DFT-r2SCAN run on Ca3HfZr2N6 [C2/m], (512) surface, ending in CaZrN2 (out of Ca3HfZr2N6) over Ca2HfZrN4 (out of Ca3HfZr2N6) and Ca3HfZr2N6, from the bulk band edges finished: E_vac − E_CBM = 2.69 eV
DFT-r2SCAN run on orthorhombic VMgCuO₄ [#63], (111) face, terminated by a half layer of MgO₂, with Cu beneath, from the bulk band edges finished: E_vac − E_CBM = 4.19 eV
DFT-HSE06 run on monoclinic CsNH₄O [#14], (010) face, H-terminated, with N beneath, from the bulk band edges finished: E_vac − E_CBM = -0.19 eV
DFT-r2SCAN run on CaSi2B2O8 [Pnma], (001) surface, ending in CaB2O3 over 2 O, from the bulk band edges finished: E_vac − E_CBM = 1.14 eV
DFT-HSE06 run on monoclinic Sn₂Zn₂SbAs₃ [#5], (001) face, terminated by a half layer of Sb, with Zn beneath, from the bulk band edges finished: E_vac − E_CBM = 4.14 eV
r2SCAN+rVV10 run on monoclinic GeSiS₃ [#14], (100) face, S-terminated, with Si beneath, from the bulk band edges finished: E_vac − E_CBM = 3.75 eV
DFT-r2SCAN run on monoclinic TiCaSiO₅ [#15], (110) face, O-terminated, with CaSiO beneath, from the bulk band edges finished: E_vac − E_CBM = 4.50 eV
DFT-HSE06 run on BiRhO3 [Pnma], (100) surface, ending in 2 O over Bi, from the bulk band edges finished: E_vac − E_CBM = 3.93 eV
DFT-r2SCAN run on Al2Si2O7 [C2/c], (11-1) surface, ending in 2 O over AlO, from the bulk band edges finished: E_vac − E_CBM = 2.33 eV
DFT-HSE06 run on monoclinic Na₂Te₂O₅ [#15], (100) face, O-terminated, with NaO beneath, from the bulk band edges finished: E_vac − E_CBM = 2.08 eV
DFT-HSE06 run on HoPO4 [I41/amd], (100) surface, ending in O over HoPO2, from the bulk band edges (remark: 4f levels left out) finished: E_vac − E_CBM = 0.82 eV
DFT-HSE06 run on rock-salt SrO, (110) face, terminated by a half layer of SrO, with SrO beneath, from the bulk band edges finished: E_vac − E_CBM = -0.17 eV; vs experiment: SrO (Fm-3m): electron affinity = 1 eV
DFT-r2SCAN run on titanite-type AlCaSiO₄F, (110) face, Ca-terminated, with O beneath, from the bulk band edges finished: E_vac − E_CBM = -1.56 eV
r2SCAN+rVV10 run on dehydroxylated pyrophyllite (Al₂Si₄O₁₁), (001) face, terminated by 2 O, with O beneath, from the bulk band edges finished: E_vac − E_CBM = 2.42 eV
DFT-HSE06 run on orthorhombic MnSrBaSe₃ [#62], (001) face, Mn-terminated, with Se beneath, from the bulk band edges finished: E_vac − E_CBM = 2.81 eV
r2SCAN+rVV10 run on CdIn2SiAs4 [I-42m], (110) surface, ending in As over 2 In, from the bulk band edges finished: E_vac − E_CBM = 4.49 eV
DFT-HSE06 run on CuAlGeSe4 [I-4], (110) surface, ending in half a plane of AlSe2 over Se, from the bulk band edges finished: E_vac − E_CBM = 4.19 eV
DFT-r2SCAN run on monoclinic RbSO₂F [#11], (111̄) face, O-terminated, with SF beneath, from the bulk band edges finished: E_vac − E_CBM = 1.89 eV
r2SCAN+rVV10 run on WMo3Se4S4 [P3m1], (0001) surface, ending in S over Mo, S and Se, from the bulk band edges finished: E_vac − E_CBM = 4.75 eV
DFT-HSE06 run on monoclinic MnBa₃Sb₂O₉ [#15], (001) face, terminated by a half layer of Mn, with O beneath, from the bulk band edges finished: E_vac − E_CBM = 1.23 eV
DFT-HSE06 run on WO3 [P-421m], (100) surface, ending in half a plane of O over half a plane of O and W, from the bulk band edges finished: E_vac − E_CBM = 6.10 eV; vs experiment: WO3 (P21/c): electron affinity = 6.4 eV
DFT-r2SCAN run on tetragonal Bi₂ErO₄Cl [#123], (102) face, O-terminated, with O and Bi beneath, from the bulk band edges (remark: 4f levels left out) finished: E_vac − E_CBM = 4.11 eV
DFT-r2SCAN run on hexagonal K₂SiF₆ [#186], (213̄0) face, F-terminated, with F, a half layer of F, a half layer of K, a half layer of F, F, KSi and F beneath, from the bulk band edges finished: E_vac − E_CBM = 0.25 eV
DFT-HSE06 run on monoclinic ZrAg₂Te₃ [#12], (201̄) face, Te-terminated, with Te and Zr beneath, from the bulk band edges finished: E_vac − E_CBM = 4.37 eV